compound	space group	system	functional	remark	result
Ta2N	P-31m, no. 162	lanthanum diffusion by exchange with a vacancy, occupying the Ta lattice site, associated with a missing Ta atom	RPBE on r2SCAN geometries	not checked against measurements; activation energies built on it missed their lab check	migration barrier (within the (001) plane) 3.98 eV; upper bound on the migration barrier (in all three dimensions) 4.34 eV; top of the highest hop in which the guest moves (above the lowest guest-vacancy pair) 4.02 eV
HF2⁻-induced cleavage of the Si-C bond of SiF3-C6H5 in water (cluster model of an as-deposited or plasma-treated low-k film)	-	associative attack at 1 molar etchant, with 3 more water molecules included explicitly	ωB97M-V/C-PCM//B3LYP-D4	this method missed its lab check	Gibbs energy of the reactant complex relative to the separated reactants (25 °C) 32.6 kJ/mol; Gibbs energy of the first intermediate relative to the separated reactants (adduct, 25 °C) -6.2 kJ/mol; Gibbs energy of the second transition state relative to the separated reactants (Si-F forms and H transfer, 25 °C) 18.1 kJ/mol; Gibbs energy of the second intermediate relative to the separated reactants (adduct, 25 °C) 14.1 kJ/mol; Gibbs energy of the third transition state relative to the separated reactants (Si-C breaks and H transfer, 25 °C) 79.9 kJ/mol; Gibbs energy of the product complex relative to the separated reactants (25 °C) -108.8 kJ/mol
wurtzite AlN	-	vanadium substitutional on aluminum, spin-polarized, total moment 0 μB at charge state +2 and 1 μB at charge state +1	HISS	-	mass-weighted displacement ΔQ between the charge states (+2/+1) 0.90 amu^½ Å; largest displacement of an atom between the charge states (+2/+1) 0.08 Å
hydroxylated α-Al2O3(0001) (15.3 bridging OH/nm²)	-	Al atom (bonded to 3 O, and to O of the surface) of intact adsorbed Al(OMe)3, surface coverage 0.73 nm⁻²	PBEsol ΔSCF on r2SCAN+rVV10 geometries	its lab check passed, but had no case like this	core-level Al 2p3/2 binding-energy shift (relative to the substrate's own line) 0.91 eV
diamond-cubic Ge	Fd-3m, no. 227	carbon-fluorine pair (C_Ge–F_i), Cs-symmetric defect with net charge +1, using measured cell parameters	DFT-PBEsol	-	bond length F-Ge (the shortest at the defect, 64-site cell, one k-point) 1.891 Å; mean distance from C to 2 Ge neighbours (for the defect's C, 64-site cell, one k-point) 2.049 Å
tetragonal (P42/nmc) ZrO2 with Y on 3.12% of the cation sites and H on 1.56% of the anion sites	-	stress-free, one quasi-random Zr31YO63H cell	r2SCAN+rVV10	not checked against measurements	mean optical permittivity 5.09
PH3 on fluorinated hex-La2O3(0001), 15.0 F per nm²	-	molecularly adsorbed at 0.83 per nm²	HSE06-D3//r2SCAN+rVV10	not checked against measurements; one of several forms of this termination; the surface is metastable, as it has a lower form	adsorption energy (negative if bound) -0.54 eV
monoclinic HfO2	-	sulfur-zirconium pair (S_O–Zr_Hf), S = 1/2 center of charge -1 and roughly C1 symmetry, on the O site coordinated by 3 Hf at 2.08 Å on average	PBEsol on HSE06 geometries	-	net spin on all the Hf atoms 0.30 electrons; net spin on all the O atoms 0.31 electrons; net spin on all the S atoms 0.02 electrons; net spin on all the Zr atoms 0.37 electrons
CH3N(CH3)CH2C(CH3)O on Al/Ni-terminated NiAl(110) in the presence of preadsorbed oxygen (6.4 × 10¹⁴ atoms/cm²)	-	slab cell with a surface area of 0.94 nm²	optB88-vdW//rev-vdW-DF2	the same calculation in rev-vdW-DF2 missed its lab check on clean surfaces; the surface itself rearranges; the layer rearranges into a higher form than its reference, and a lower one may exist; the search may have missed a lower arrangement of the layer	adsorption energy (negative if bound) -2.27 eV; change in adsorption energy from the clean surface (positive if weaker) -0.57 eV
(101)-oriented α-cristobalite SiO2 with a single-silanol surface concentration of 4.9 × 10¹⁴ cm⁻²	-	N atom (in H5N2Si; bonded to H, N and Si) of the adsorbed product of the step O-SiH3* + N2H4 → O-SiH2(NHNH2)* + H2 (earlier: SiH3(NiPr2) binds at O-H and loses NiPr2 as HNiPr2), surface coverage 0.61 nm⁻²	r2SCAN on r2SCAN+rVV10 geometries	the product may have lower forms	Bader charge of N (ground state) -1.16 e; Bader charge of N (with the core hole, counting its charge) -1.05 e; adsorbate's gain of Bader electrons with the core hole (which overstates the charge transfer) 0.11
β-Ga2O3	C2/m, no. 12	silver substitutional on gallium, charge +2, on the Ga site with 6 O at 1.94 to 2.07 Å, atom: O with 2 Ga at 1.89 to 2.00 Å and 1 Ag at 2.02 Å, 2.0 Å from the defect	DFT-r2SCAN	-	Bader charge of O (ground state) -1.03 e
alpha-GaN	-	boron-manganese pair (B_Ga–Mn_Ga), charge +1, C1 symmetry, local vibrational mode: the 6th highest of 10, mostly of atoms other than the defect's B, in a phonon gap	DFT-r2SCAN	-	share of the mode's kinetic energy (on an N 1.67 Å from the defect's B, the lower in share of 2 such) 0.06